crystal	symmetry	system	functional	remark	density of states within about 0.2 eV of the Fermi level [states/eV per atom]
GaIn6Mg5	Immm, no. 71	(001) facet, 13.5 Å film	r2SCAN	doubtful	0.408